Calculated properties

Crystal & Symmetry & System & Functional & WF [eV] & measured \\
\hline
CuSi2P3 & Imm2 & (100) surface, ending in CuSi2P3 over CuSi2P3 & DFT-r2SCAN & 5.29 & - \\
(011)-oriented N$_5$Sc$_4$Zr surface & Immm, No. 71 & terminated by half a layer of Sc, with N, Sc, N, Sc, N and Zr beneath & DFT-r2SCAN & 1.79 & - \\
(111)-oriented Ru$_2$ScTi surface & Fm$\bar{3}$m, No. 225 & terminated by half a layer of Ru, with Ti beneath & DFT-r2SCAN & 3.96 & - \\
Ba2Nb5O9 & P4/mmm & (101) surface, ending in half a plane of O over Nb2O2, 2 O and BaNbO & DFT-r2SCAN & 3.12 & - \\
(100)-oriented B$_4$DyMn surface & Pbam, No. 55 & terminated by B (out of DyMnB), with B, DyMn (out of DyMnB), B, B, B, B, DyMnB, B, B, DyMnB and B beneath & DFT-r2SCAN & 4.36 & - \\
Ag2Zn2F7 & Fd-3m & (111) surface, ending in 3 F over AgZn3 & DFT-r2SCAN & 6.63 & - \\
(10$\bar{1}$1)-oriented CHfNZr surface & R3m, No. 160 & terminated by half a layer of N, with Zr beneath & DFT-r2SCAN & 3.40 & - \\
La2Au3Ga4Al & P-4m2 & (001) surface, ending in La over Ga & DFT-r2SCAN & 2.19 & - \\
(0001)-oriented GeHfRu surface & P$\bar{6}$2m, No. 189 & Hf$_3$Ge-terminated, with Ru$_3$Ge$_2$ beneath & DFT-r2SCAN & 4.10 & - \\
(103)-oriented Mg$_2$Rh surface & I4/mmm, No. 139 & Mg-terminated, with Rh beneath & DFT-r2SCAN & 3.70 & - \\
Mn2FeGe3 & Cmmm & (001) surface, ending in Mn2FeGe over 2 Ge & DFT-r2SCAN & 4.74 & - \\
V3S4 & C2/m & (20-1) surface, ending in S over VS & DFT-r2SCAN & 4.87 & - \\
(0001)-oriented C14 Laves phase Ru$_2$Sm surface & - & Ru-terminated, with Sm beneath & DFT-r2SCAN & 2.85 & - \\
(100)-oriented type-II clathrate Ge surface & Fd$\bar{3}$m, No. 227 & terminated by 2 Ge, with 4 Ge beneath & DFT-r2SCAN & 5.05 & Ge (cubic, Fd-3m): work function 4.8 eV (300 K) \\
(001)-oriented NiPV surface & Pnma, No. 62 & V-terminated, with P beneath & DFT-r2SCAN & 4.14 & - \\
(10$\bar{1}$1)-oriented CaIn$_3$La$_5$ surface & P$\bar{6}$2m, No. 189 & In-terminated, with La beneath & DFT-r2SCAN & 3.09 & - \\
(0001)-oriented Ge$_3$NZr$_5$ surface & P6$_3$/mcm, No. 193 & Zr$_3$Ge$_3$-terminated, with Zr$_2$N beneath & DFT-r2SCAN & 4.10 & - \\
(110)-oriented Rh$_3$Si$_2$Y surface & Imma, No. 74 & Rh-terminated, with Y beneath & DFT-r2SCAN & 3.63 & - \\
HoAgPb & P63mc & (10-12) surface, ending in half a plane of Ag over Pb & DFT-r2SCAN & 3.67 & - \\
(0001)-oriented CeMg$_2$Ni$_9$ surface & R$\bar{3}$m, No. 166 & Mg-terminated, with 3 Ni beneath & DFT-r2SCAN & 3.29 & - \\
(111)-oriented L21 MnRu$_2$Si surface & - & Ru-terminated, with Si beneath & DFT-r2SCAN & 4.10 & - \\
(001)-oriented LaNiRuSi$_2$ surface & I$\bar{4}$m2, No. 119 & terminated by half a layer of La, with Si beneath & DFT-r2SCAN & 1.93 & - \\
(010)-oriented Al$_3$Ca$_2$Zn surface & Cm, No. 8 & Al3Ca2Zn-terminated, with Al3Ca2Zn beneath & DFT-r2SCAN & 3.70 & - \\
Cu3AsS4 & I-42m & (102) surface, ending in Cu3AsS4 over Cu3AsS4 & DFT-r2SCAN & 5.53 & - \\